First-principles data

Q: What does DFT (r2SCAN) give for the (11-20) face of trigonal HfNb2VN4 (space group P3m1) (5.9 Å film)?
A: The average distance from each atom to its closest neighbor is 2.056 angstrom, the height difference between the highest and lowest nuclei in the film is 4.600 angstrom and the minimum distance between any two atoms is 1.925 angstrom.

Task: estimate the DFT-PBEsol result for a neutral missing tellurium atom (VTe) (site 6 of 8) in trigonal Be4CdZn3Te8 (space group P3m1) (48-atom cell, from the pure elements).
Answer: defect formation enthalpy ΔHf 1.13 eV

Task: estimate the hybrid DFT (HSE06) result for Ga2Ge2O7 (space group P21/c).
Answer: atomic volume 12.0 A^3/atom

Task: estimate the MS-PBEl result for a neutral C-on-N antisite in Nb6C3N (space group R3) (40-atom cell).
Answer: DOS within ~0.4 eV of EF 0.433 states/eV per atom

Task: estimate the hybrid DFT (HSE06) result for tetragonal YMn2Al2C (space group P4/mmm).
Answer: DOS within ~0.4 eV of EF 0.327 states/eV per atom, spin polarization around the Fermi energy -6.99 % and largest single-site spin moment (m_max) 1.944 μ_B

Task: estimate the DFT (r2SCAN) result for the (110) surface of TiAgAl2 (space group P4mm) (10.5 Å film).
Answer: surface energy σ 1.32 J/m²

Task: estimate the DFT-PBEsol result for the (100) face of tetragonal Mn2Fe5Al (space group I4/mmm) (7.7 Å film).
Answer: work function 4.91 eV

Q: What does DFT (r2SCAN) give for tetragonal Ca2RhIn8 (space group P4/mmm)?
A: The DOS within ~0.4 eV of EF is 0.390 states/eV per atom.

Q: What does HISS give for the (11-20) face of hexagonal Mo2CSi (space group P-6m2) (7.4 Å film)?
A: The computed bandgap is 0.00 eV.

Task: estimate the DFT (r2SCAN) result for the (100) face of tetragonal CaPt3P (space group I4mm) (6.0 Å film).
Answer: surface energy σ 1.27 J/m²

Q: What does DFT-PBEsol give for the (010) surface of CaLaAgTe3 (space group P21/m) (8.7 Å film)?
A: The ionisation energy is 4.87 eV.

Task: estimate the DFT (LDA) result for a neutral missing arsenic atom (VAs) in rhombohedral Ga2NAs (space group R3m) (28-atom cell).
Answer: DOS within ~0.4 eV of EF 0.101 states/eV per atom

Task: estimate the PET-OMat-S (machine-learned potential) result for a cadmium-for-silicon substitution (CdSi) in α-cristobalite silicon dioxide (1 in 8).
Answer: substitution energy 10.15 eV

Task: estimate the DFT (r2SCAN) result for monoclinic In2GaP2Sb (space group Cm) (remark: doubtful).
Answer: harmonic mean of the directional hole effective masses 0.090 mₑ

Q: What does DFT-PBEsol give for the (100) face of tetragonal UAsS (space group P4/nmm) (9.5 Å film)?
A: The net magnetization is 0.76 μ_B/atom.

Task: estimate the hybrid DFT (HSE06) result for a neutral Au vacancy in SrAuZn3 (space group I4mm) (25-atom cell).
Answer: DOS within ~0.4 eV of EF 0.427 states/eV per atom

Task: estimate the DFT (r2SCAN) result for a hafnium-for-vanadium substitution (Hf_V) (next to 3 Ge and 7 Si) in orthorhombic V2Mo2Ge3Si5 (space group Amm2) (1 in 6).
Answer: DOS within ~0.4 eV of EF 0.321 states/eV per atom

Q: What does DFT-PBEsol give for a silver-for-gold substitution (AgAu) in tetragonal AuCu2In (space group I-4m2) (1 in 9)?
A: The substitution energy is 0.40 eV.

Q: What does DFT-PBEsol give for the (110) surface of Sc3Rh2Al (space group P4/mmm) (9.1 Å film)?
A: The work function is 4.00 eV.

Q: What does HSE12s give for a two-dimensional (2D) nanosheet of monoclinic CdSn2I6 (space group C2/m) (2 layers)?
A: The ionisation energy is 6.18 eV.

Q: What does hybrid DFT (HSE06) give for the (311) face of cubic BaBi3 (space group Pm-3m) (6.1 Å film)?
A: The computed bandgap is 0.00 eV.

Q: What does DFT-PBEsol give for tetragonal FePtPd2 (space group P4/mmm)?
A: The a is 3.824 angstrom and the lattice parameter c is 3.861 angstrom.

Q: What does DFT-PBEsol give for Ti substituting for Hf in C14 HfMn2 (space group P63/mmc) (1 in 12) (remark: doubtful: the cells may be in different spin or electronic states, so their differences needn't come from the stated change)?
A: The substitution energy is -0.03 eV.

Task: estimate the AM05 result for a neutral missing oxygen atom (VO) (site 3 of 4) in monoclinic ScCu4Ga3O8 (space group P2/m) (32-atom cell, from the pure elements) (remark: doubtful: it includes the strain energy of another functional's geometry).
Answer: defect formation enthalpy ΔHf 4.89 eV

Q: What does DFT (r2SCAN) give for the (101) face of tetragonal Ti5Se4 (space group I4/m) (12.9 Å film)?
A: The DOS within ~0.2 eV of EF is 0.853 states/eV per atom.

Q: What does DFT-PBEsol give for the (110) surface of rock-salt SnSe (space group Fm-3m) (12.6 Å film)?
A: The computed bandgap is 0.33 eV.
Measurements on bulk SnSe (Pnma) find a band gap of 0.9 eV (indirect).

Task: estimate the LAK result for a gold-for-nickel substitution (AuNi) in tetragonal nickel disilicide (space group I4/mmm) (under -0.75% of biaxial strain in the (001) plane, 25% Au).
Answer: DOS within ~0.4 eV of EF 0.313 states/eV per atom

Task: estimate the hybrid DFT (HSE06) result for In7N2PAs4 (space group Imm2).
Answer: ΔHf -0.07 eV/atom

Task: estimate the r2SCAN+rVV10 result for the (100) face of tetragonal TiV3 (space group P4/nmm) (6.0 Å film).
Answer: work function 3.70 eV

Q: What does hybrid DFT (HSE06) give for the (11-20) face of rhombohedral Zr3N2 (space group R3m) (4.8 Å film)?
A: The DOS within ~0.2 eV of EF is 0.490 states/eV per atom.

Q: What does SevenNet-l3i5+D3(BJ) (machine-learned potential) give for a neutral Sb-on-In antisite (site 1 of 3) in In5GaP4Sb2 (space group C222) (24-atom cell, from the pure elements)?
A: The defect formation enthalpy ΔHf is 1.04 eV.

Task: estimate the PET-OMAD-S+D3(BJ) (machine-learned potential) result for tetragonal SbH4Br (space group P4/nmm).
Answer: atomic volume 13.5 A^3/atom